{"compound": "GaCa2SbO6", "space_group": "No. 14", "method": "an optimally tuned hybrid (PBE-based, with a spin-orbit correction)", "calculated band gap indirectness (E_dir − E_g) from the optimally tuned hybrid [eV]": 0.12}
{"compound": "Rb2K2OCl2", "space_group": "I4/mmm", "method": "an optimally tuned hybrid (PBE-based, with a spin-orbit correction)", "calculated band gap indirectness (E_dir − E_g) from the optimally tuned hybrid [eV]": 0.00}
{"compound": "Al4Sb3As", "space_group": "P-43m", "method": "an optimally tuned hybrid (PBE-based, with a spin-orbit correction)", "calculated band gap indirectness (E_dir − E_g) from the optimally tuned hybrid [eV]": 0.17}
{"compound": "Ca6Cd2As2S5", "space_group": "R-3m", "method": "an optimally tuned hybrid (PBE-based, with a spin-orbit correction)", "calculated band gap indirectness (E_dir − E_g) from the optimally tuned hybrid [eV]": 0.51}
{"compound": "CuLiKPO4", "space_group": "No. 145", "method": "an optimally tuned hybrid (PBE-based, with a spin-orbit correction)", "calculated band gap indirectness (E_dir − E_g) from the optimally tuned hybrid [eV]": 0.17}
{"compound": "cubic ZrBaO3", "space_group": "No. 221", "method": "an optimally tuned hybrid (PBE-based, with a spin-orbit correction)", "calculated band gap indirectness (E_dir − E_g) from the optimally tuned hybrid [eV]": 0.23}
{"compound": "ordered Mg0.5Zn0.5O", "space_group": "No. 123", "method": "an optimally tuned hybrid (PBE-based, with a spin-orbit correction)", "calculated band gap indirectness (E_dir − E_g) from the optimally tuned hybrid [eV]": 1.16}
{"compound": "BPH", "space_group": "No. 156", "method": "an optimally tuned hybrid (PBE-based)", "calculated band gap indirectness (E_dir − E_g) from the optimally tuned hybrid [eV]": 1.42, "tuned short-range Fock exchange fraction α [%]": 25.3, "spread Ω of the Wannier function used in the optimal tuning [Å²]": 2.95}
{"compound": "AlSbO3", "space_group": "R-3", "method": "an optimally tuned hybrid (PBE-based, with a spin-orbit correction)", "calculated band gap indirectness (E_dir − E_g) from the optimally tuned hybrid [eV]": 0.86}
{"compound": "alpha-Ga2O3", "space_group": "No. 167", "method": "an optimally tuned hybrid (PBE-based, with a spin-orbit correction)", "calculated band gap indirectness (E_dir − E_g) from the optimally tuned hybrid [eV]": 0.24}
{"compound": "tetragonal YOCl", "space_group": "P4/nmm", "method": "an optimally tuned hybrid (PBE-based, with a spin-orbit correction)", "calculated band gap indirectness (E_dir − E_g) from the optimally tuned hybrid [eV]": 0.00}
{"compound": "Cd5HgTe2Se4", "space_group": "No. 5", "method": "an optimally tuned hybrid (PBE-based, with a spin-orbit correction)", "calculated band gap indirectness (E_dir − E_g) from the optimally tuned hybrid [eV]": 0.00}